DFT results

| Formula | Case | Functional | Remark | Vineyard attempt frequency (across [010]) [THz] | Magnitude of the saddle's imaginary frequency (across [010]) [THz] |
|---|---|---|---|---|---|
| atomic Si adsorbed on the Si/W-terminated surface of (103)-oriented C11b WSi₂ | ideal cut | r²SCAN | not checked against measurements; this ideal face wouldn't be stable in equilibrium | 5.0 | 3.2 |